{"compound": "amorphous SiO2 surface with 4.1 OH groups per nm²", "system": "band of the O-H stretch of hydrogen-bonded OH bonded to Ru and Si (one mode per cell) at the reacting site before the step O-H* + O-Ru(C5H5)* → (O)2Ru* + CpH (earlier: RuCp2 binds at O-H and loses Cp as CpH), 1.5 nm² cell", "method": "rev-vdW-DF2", "remark": "not checked against measurements; one small patch, and a learned potential made the glass", "IR band intensity per simulation cell (electric field along the surface normal) [km/mol]": 2.6}